DFT results

r2SCAN predicts that a Cs2SrCaBr6(110) slab (P21/c) has a surface energy σ of 0.21 J/m². HSE06 predicts that B2O3 (P-6) has a computed minimum direct band gap of 7.71 eV. r2SCAN gives Hf2TaNbC4 (Imma) a formation enthalpy of -0.91 eV/atom. r2SCAN predicts that Si (P2/m) has a net magnetic moment μ of 0.00 μB/atom. r²SCAN+rVV10 predicts that a LiMg3IrPtGa2(101) slab (P-4m2) has a surface energy σ of 1.08 J/m². r2SCAN predicts that NiCuAl3 (I4mm) has a net magnetic moment μ of 0.00 μB/atom. r2SCAN gives a CoRu3(0001) slab (P63/mmc) an E_vac − EF of 4.99 eV. r2SCAN gives Sc3AsSe2 (Immm) a net magnetic moment μ of 0.00 μB/atom. r2SCAN predicts that a K5Tl(CN2)3(010) slab (P1) has a surface energy σ of 0.30 J/m². a learned potential, on slabs that it relaxed and DFT didn't gives Ba3Ti2O5Br2 (I4/mmm) an area-weighted surface energy of the Wulff shape (MLIP-relaxed slabs, no DFT relaxation) of 0.37 J/m², a percentage area of the dominant form in the equilibrium habit, from slabs optimised with a machine-learned interatomic potential and not DFT of 68 %, an equilibrium morphology flatness from MLFF-optimised slabs without DFT re-optimisation of 4.34, an elongation of the Wulff polyhedron based on surface slabs relaxed by a machine-learned force field instead of DFT of 1 and a Wulff shape sphericity (MLIP-relaxed slabs, no DFT relaxation) of 0.66. r2SCAN predicts that the (001) surface of Cu3Se2 (P-421m) (slab: large) has a *OH adsorption energy ΔE from r2SCAN of 0.83 eV, a *COOH adsorption energy ΔE from r2SCAN of -0.06 eV and a r2SCAN adsorption energy difference (OH minus COOH) of 0.89 eV. r2SCAN gives the (105) surface of Ba2Sc3Sn2O2 (I4/mmm) a surface energy σ of 0.71 J/m².